Computed values

With r²SCAN, we obtain for FrGaO2 (I-42d, #122) (-2.4% (001) biaxial strain) a calculated lowest direct bandgap of 3.636 eV.
With optPBE-vdW, we obtain for ScZrRuCo (P4mm, #99) (-2.4% (100) biaxial strain) a volume of 15.9 Å3/atom.
Calculations on Al2TaAsO8 (Cmmm) with N12 yield an orientationally averaged effective hole mass (harmonic average) of 1.745 m0.
With r²SCAN, we obtain for IrAsTe (Pmn21, #31) (+1% (100) biaxial strain) an energy relative to the unstrained structure of 3.583 meV/atom and an average in-plane stress (σxx + σyy)/2 (tensile > 0) of 2.735 GPa.